Computed values

crystal  case  functional  remark  result
Al substituting for Mo at the coincidence interface of tetragonal MoSi2(110) with Ti-terminated TiN(111)  one solute atom per 0.71 nm², matched at 4:9 surface cells, rotated by 0.1°, TiN strained by 0.9% and 0.6%  RPBE  not checked against measurements; an idealized interface, with no sites tried inside the TiN  energy change on moving the solute from a substitutional site in bulk MoSi2 to the most stable segregation site -1.92 eV
S-for-Si substitution at the (114)[1-10] symmetric tilt grain boundary in MoSi2 with the C11b structure  substituting for Si 0.7 Å from the boundary plane, one solute atom per 0.81 nm²  DFT-r2SCAN  not checked against measurements  energy change on moving the solute from a substitutional site in bulk MoSi2 to the segregation site -0.54 eV